Simulation summary

rhombohedral Mg2Cd2S3Te (11-20) surface (R3m), 8.4 Å slab
functional: DFT-PBEsol
ionization potential (IP): 5.78 eV

tetragonal In2PbF4 (I4/mmm), sheet, 2L
functional: DFT-r2SCAN
ionization potential (IP): 4.77 eV

tetragonal K2MgGeS4 (100) surface (I-42m), 3.8 Å slab
functional: DFT-HSE06
ionization potential (IP): 6.55 eV

trigonal Ba2H3I (11-20) surface (P-3m1), 4.4 Å slab
functional: HLE16
ionization potential (IP): 5.40 eV